First-principles data

| formula | symmetry | theory | calculated electronic band gap [eV] |
|---|---|---|---|
| LaCuW₂O₈ | P1̄ | DD-RSH-CAM with spin-orbit coupling | 4.4 |
| LaPt₆B₂ | P6/mmm | r2SCAN meta-GGA | 0.0 |